Simulation summary

We ran r²SCAN+rVV10 on GdI₆KRb₂ (C2) and found that its magnetisation is 0.17 T.
We ran r2SCAN meta-GGA on Co₂Ni₅Rh₅ (C2/m) and found that its magnetisation is 1.02 T and its spin polarisation at Fermi level is -41 %.
We ran r2SCAN meta-GGA on LaScSi (P4/nmm) and found that its magnetisation is 0.25 T and its spin polarisation at Fermi level is -17 %.
When CrO₈S₂Tl (P3̄) is calculated with r²SCAN+U, the magnetisation is 0.21 T.
We ran r²SCAN+U on Cu₂MnO₄₈P₁₂Zr₈ (P1̄) and found that its magnetisation is 0.058 T.
When TiNi2Pd6 (C2/m) is calculated with r2SCAN meta-GGA, the magnetisation is 0.17 T and the spin polarisation at Fermi level is -60 %.
We ran r2SCAN meta-GGA on FeRh₉Ti₂ (P4/mmm) and found that its magnetisation is 0.23 T and its spin polarisation at Fermi level is 4 %.
We ran r2SCAN meta-GGA on Fe₅Si (C2/m) and found that its magnetisation is 2.09 T and its spin polarisation at Fermi level is -20 %.
When Cu2PaF8 (Fmm2) is calculated with r²SCAN+U, the magnetisation is 0.082 T.
We ran r2SCAN meta-GGA on Mo2Co6P3 (Pmmn) and found that its magnetisation is 0.63 T and its spin polarisation at Fermi level is -54 %.
We ran r2SCAN meta-GGA on Co₃Ge (Fm3̄m) and found that its magnetisation is 1.15 T and its spin polarisation at Fermi level is -54 %.
When YFe5B2 (Immm) is calculated with r2SCAN meta-GGA, the magnetisation is 1.31 T and the spin polarisation at Fermi level is -6 %.
We ran r2SCAN meta-GGA on B₂EuN₂Rh₂Y (P4mm) and found that its magnetisation is 0.75 T and its spin polarisation at Fermi level is 65 %.
We ran r2SCAN meta-GGA on CaY (P-3m1) and found that its magnetisation is 0.10 T and its spin polarisation at Fermi level is -32 %.
When AuGaNi₄ (C2/m) is calculated with r2SCAN meta-GGA, the magnetisation is 0.24 T and the spin polarisation at Fermi level is -63 %.
We ran r²SCAN+U on Cr₃GaMn₂O₈ (R3̄m) and found that its magnetisation is 0.077 T.
When CaNp(PO4)2 (C2) is calculated with r2SCAN meta-GGA, the magnetisation is 0.23 T.
We ran r²SCAN+rVV10 on TlPbNpCl6 (P-31c) and found that its magnetisation is 0.15 T.
We ran r2SCAN meta-GGA on Cr₁₂Ga₂Mg₃Se₂₄ (I4̄m2) and found that its magnetisation is 0.47 T.
When GeMnNi₁₄ (P4/mmm) is calculated with r2SCAN meta-GGA, the magnetisation is 0.83 T and the spin polarisation at Fermi level is -71 %.
We ran r²SCAN+U on Br₆CsIn₂Pu (P1) and found that its magnetisation is 0.14 T.
When Fe₃W (Fm3̄m) is calculated with r2SCAN meta-GGA, the magnetisation is 1.50 T and the spin polarisation at Fermi level is 30 %.
We ran r2SCAN meta-GGA on CoFeS₄ (P2/m) and found that its magnetisation is 0.14 T and its spin polarisation at Fermi level is 100 %.
When Tl3Cu2SnBr9 (P-3m1) is calculated with r²SCAN+rVV10, the magnetisation is 0.010 T and the spin polarisation at Fermi level is -60 %.
When Br₆CsNpSr (P3̄1c) is calculated with r²SCAN+U, the magnetisation is 0.11 T.
When In₂MgTi₅ (Amm2) is calculated with r2SCAN meta-GGA, the magnetisation is 0.50 T and the spin polarisation at Fermi level is -4 %.
We ran r2SCAN meta-GGA on LaRh₄Sb₃Sr₂ (P4̄m2) and found that its magnetisation is 0.027 T and its spin polarisation at Fermi level is 8 %.
We ran r2SCAN meta-GGA on Ni₃Pt₂Y (P6/mmm) and found that its magnetisation is 0.24 T and its spin polarisation at Fermi level is -50 %.
We ran r²SCAN+U on CuO₄Se (C2/c) and found that its magnetisation is 0.14 T.
When MgNiMnO(PO4)2 (Pnma) is calculated with r²SCAN+U, the magnetisation is 0.077 T.
We ran r²SCAN+rVV10 on C₂₈H₂₆CuN₄O₁₀ (P1̄) and found that its magnetisation is 0.017 T.
When B₂Co₉Ge₄ (I4̄2m) is calculated with r2SCAN meta-GGA, the magnetisation is 0.50 T and the spin polarisation at Fermi level is -14 %.